At the rev-vdW-DF2 level, the reaction Ta(N(CH3)2)5(NH2)* → Ta(N(CH3)2)5* + NH2* on N-terminated ε-TaN(10-11) shows a Ta-N distance in the transition state (breaking bond) of 3.41 Å, a magnitude of the transition state's imaginary frequency (rigid slab) of 75 cm-1, a net Bader charge on the adsorbate in the transition state of -0.74 e and a zero-point correction to the forward barrier of -0.02 eV.